DFT results

Calculations on a (21-30)-oriented surface of Zr2RuAl3 [P63/mmc, #194] with r²SCAN yield a surface formation energy of 1.90 J/m². Calculations on a (2-1-12)-oriented surface of BaMn2F6 [P-31m, #162] with r²SCAN+U yield a surface formation energy of 0.44 J/m². With r²SCAN, we obtain for a (130)-oriented surface of YMoFe11 [Imm2, #44] a surface formation energy of 2.31 J/m². With r²SCAN+rVV10, we obtain for a (010)-oriented surface of Hg2ZnTeSe2 [Cmc21, #36] a surface formation energy of 0.29 J/m². With r²SCAN, we obtain for a (001)-oriented surface of Si2Se [Imma, #74] a surface formation energy of 0.02 J/m². Calculations on a (100)-oriented surface of Nb3Al2 [P4/mbm, #127] with r²SCAN yield a surface formation energy of 2.42 J/m². Calculations on the (310) surface of ε-Ti2N [P42/mnm] with r²SCAN yield a surface formation energy of 2.61 J/m². With r²SCAN+rVV10, we obtain for the (023) surface of Na2PtSe2 [Cmc21] (remark: may be polar) a surface formation energy of 0.70 J/m². Calculations on a (110)-oriented surface of NaScSi2O6 [C2/c, #15] with r²SCAN yield a surface formation energy of 0.97 J/m². With r²SCAN, we obtain for a (012)-oriented surface of MnP-type NiSi (spin-restricted) a surface formation energy of 1.81 J/m². With r²SCAN, we obtain for the (112) surface of LaAg2GaGe [P4/nmm] a surface formation energy of 0.99 J/m². Calculations on a (011)-oriented surface of As4S3 [Pnma, #62] with r²SCAN+rVV10 yield a surface formation energy of 0.14 J/m². With r²SCAN+rVV10, we obtain for a (001)-oriented surface of Ag2ZnSnS4 [I-42m, #121] a surface formation energy of 0.51 J/m². Calculations on a (112)-oriented surface of ErMn2Ge2 [I4/mmm, #139] with r²SCAN yield a surface formation energy of 1.26 J/m². Calculations on the (11-23) surface of Ba2LuBiO6 [R-3] with r²SCAN yield a surface formation energy of 1.11 J/m². With r²SCAN, we obtain for the (11-22) surface of ZrNiGa [P-62c] (no spin) a surface formation energy of 1.88 J/m². Calculations on the (011) surface of Mg(NH3)2Cl2 [Imma] with r²SCAN+rVV10 yield a surface formation energy of 0.20 J/m². With r²SCAN, we obtain for a (11-26)-oriented surface of HfTi2MnCo8 [R3m, #160] a surface formation energy of 2.52 J/m². Calculations on the (11-1) surface of Cu2Ga2Te3Se [C2] with r²SCAN+rVV10 yield a surface formation energy of 0.50 J/m². With r²SCAN+rVV10, we obtain for a (110)-oriented surface of β-NaFeO2-type MgSiN2 (remark: may be polar) a surface formation energy of 2.61 J/m². Calculations on a (113)-oriented surface of Ca(N3)2 [Fddd, #70] with r²SCAN yield a surface formation energy of 0.32 J/m². With r²SCAN, we obtain for a (111)-oriented surface of Fe14CoSi [Cmmm, #65] a surface formation energy of 2.47 J/m². With r²SCAN, we obtain for the (211) surface of MnNiRhSn [F-43m] a surface formation energy of 1.57 J/m². With r²SCAN, we obtain for a (100)-oriented surface of HfTa3Ga2 [Fmm2, #42] a surface formation energy of 2.62 J/m². Calculations on a (101)-oriented surface of BaLaAgS3 [Pnma, #62] with r²SCAN+rVV10 yield a surface formation energy of 0.67 J/m². Calculations on a (10-11)-oriented surface of Sr3CaRhO6 [R-3c, #167] with r²SCAN yield a surface formation energy of 1.25 J/m². Calculations on the (11-20) surface of Lu2FeAl3 [R-3m] with r²SCAN yield a surface formation energy of 1.63 J/m². With r²SCAN, we obtain for a (211)-oriented surface of Zr2Zn [I4/mmm, #139] a surface formation energy of 1.88 J/m². Calculations on a (10-17)-oriented surface of Fe5Ge2 [R-3m, #166] with r²SCAN+rVV10 yield a surface formation energy of 1.92 J/m². Calculations on a (001)-oriented surface of Fe2MnGa [I4/mmm, #139] with r²SCAN yield a surface formation energy of 1.63 J/m². Calculations on the (114) surface of HfNb2Mo [Immm] with r²SCAN yield a surface formation energy of 2.50 J/m². With r²SCAN+rVV10, we obtain for a (100)-oriented surface of Na2CuP [Cmcm, #63] a surface formation energy of 0.54 J/m².